formula	symmetry	system	method	remark	result
orthorhombic NaRbO2	Imm2	-	r²SCAN	-	calculated band gap 2.30 eV
pyrite-type magnesium ditelluride	Pa-3	-	DFT-LDA	-	energy of formation -0.59 eV per atom
orthorhombic Be2ZnSSe2	Cmc21	-	mBEEF	doubtful	mean electron mass 0.48 electron masses
chalcopyrite copper aluminum diselenide	-	[110] axis strained by +2.25%, remaining dimensions unchanged	HSE	-	lowest optical phonon at the zone centre (negative if imaginary) 62.53 cm⁻¹
HfZrSe2Te2	P-3m1	+1% biaxial strain in the (0001) plane, other dimensions held	rVV10	-	lowest optical phonon at the zone centre (negative if imaginary) 20.99 cm⁻¹
cubic Cr2MoFe	Fm-3m	-	MACE-MPA-0 (machine-learned potential)	not the ground state; without LO-TO splitting	top optical phonon 222 cm⁻¹
monoclinic Ba3SrSn2S8	C2	-	rev-vdW-DF2	-	volume 30.0 Å³ per atom
trigonal AgSnGaF6	P3	(0001)-plane biaxial strain: -1.5%	GGA-PBEsol	-	static permittivity 18.0
orthorhombic CdHg2ZnSTe3	Amm2	-	GGA-PBEsol	-	transverse speed of sound in a polycrystal 1.477 km/s; elastic Debye temperature 158.7 K
CdZnGe2Sb4	I-4	-	GGA-PBEsol	-	lowest optical phonon at the zone centre (negative if imaginary) 38.65 cm⁻¹
orthorhombic MgRuIn	Pmmm	-	HSE	-	transverse speed of sound in a polycrystal 2.760 km/s; elastic Debye temperature 336.4 K
Zr2RuSi2	Immm	-	MACE-MPA-0 (machine-learned potential)	-	bulk modulus 164 GPa